Calculated properties

amorphous-phase GeSe, reaction Ge-Se + HF → Ge-F + H-Se of one molecule with one Ge-Se bond, lowest found in a search over such bonds; r2SCAN on r2SCAN+rVV10 geometries (remark: barely checked against measurements; a learned potential made the glass; probably about 0.2 eV too low, to judge by coupled cluster on molecules; the attacked bond doesn't fully break); ΔE‡ (relative to the separated gas molecule and glass): 0.35 eV
α-cristobalite SiO2(101) with 4.9 single silanols per nm², band of the symmetric Mo-Cl stretch of Cl bonded to Mo (one mode per cell) at the reacting site before the step O-MoCl4* + BEt3 → O-MoEtCl3* + BEt2Cl (earlier: MoCl5 binds at O-H and loses Cl as HCl), 1.6 nm² cell; r2SCAN+rVV10 (remark: not checked against measurements; less sure, as it couples to atoms that were held); integrated IR absorption intensity per cell, polarised along the surface normal: 19 km/mol
GaMe3 adsorbed on GaN(0001), with three Cl for every four top Ga atoms, coverage 0.95 per nm², intact; r2SCAN+rVV10 (remark: not checked against measurements; partly dissociated, with a bond stretched by over 18%; the slab has an unscreened polarization field; at best metastable, as a reacted form is lower in r2SCAN+rVV10; a bond of the surface opens); adsorption energy (negative if bound): -0.73 eV
amorphous In-Ga-Zn-O (In:Ga:Zn = 5:1:6), O atom (bonded to 2 In, 1 Ga and 1 Zn; to 3 In and 1 Ga without the defect; 2.76 Å from the defect) at an O vacancy holding one H (charge +1; as H on metal; the missing O was bonded to 2 In and 1 Ga; nearest metals Ga at 1.8 Å, In at 2.5 Å, In at 2.5 Å, Zn at 3.2 Å and In at 3.6 Å); r²SCAN (remark: such values missed their lab check; a learned potential made the glass); NQCC C_Q for ¹⁷O: -4.17 MHz; asymmetry ηQ of the quadrupole coupling tensor: 0.53
amorphous In-Ga-Zn-O (In:Ga:Zn = 2:1:3), O atom (neighbours Ga at 1.82 Å (which has 4 O), Zn at 1.97 Å (4 O), In at 2.19 Å (5 O)), defect-free, quenched sample 4; HSE06 ΔSCF on r2SCAN geometries (remark: not checked against measurements; a learned potential made the glass); O 1s core-level binding energy shift relative to the O average in the defect-free film: 0.06 eV
wurtzite AlN, nearest-neighbor Ge_{Al}–B_{Al} pair, charge 0, spin 1/2, about C1 symmetry, nucleus: N with 1 B at 1.58 Å, 2 Al at 1.93 to 1.95 Å and 1 Ge at 2.08 Å, 2.08 Å from the atom with the most spin; r2SCAN on HSE06 geometries (remark: this charge is never the stable one; in a test radical the isotropic part was over 25% off the all-electron value); ¹⁴N isotropic hyperfine coupling constant: 101 MHz; ¹⁴N dipolar HFCC A_dip (A∥ = A_iso + 2A_dip): 10.7 MHz
a-InGaO (In:Ga = 1:1), O atom (bonded to 1 In and 2 Ga; 3.46 Å from the defect) at an O vacancy with one H 2.1 Å away (charge -1; as H on metal; the missing O was bonded to 1 In and 2 Ga; the metals nearest to the vacant site are Ga at 1.4 Å, In at 1.7 Å, Ga at 2.5 Å, Ga at 3.4 Å and Ga at 3.4 Å); r²SCAN (remark: not checked against measurements; a learned potential made the glass; the structure isn't a minimum in HSE06; metals trap two of the electrons, and in HSE06 such forms are almost never as stable as charge +1; without the cell's charged background, about 0.2 eV higher per unit of positive charge; with the core hole its sign may differ); O 1s binding energy shift in the initial-state approximation, relative to the O mean in the pristine film: 0.06 eV; ΔEB(O 1s, initial state) with respect to the same site in the defect-free cell: -0.30 eV
amorphous In-Ga oxide (In:Ga = 1:5), In atom (bonded to 6 O at 2.12 to 2.26 Å), defect-free, quenched sample 7; HSE06 on r2SCAN geometries (remark: such values missed their lab check, which had only other elements; a learned potential made the glass); ¹¹⁵In NMR quadrupolar coupling parameter C_Q: -140 MHz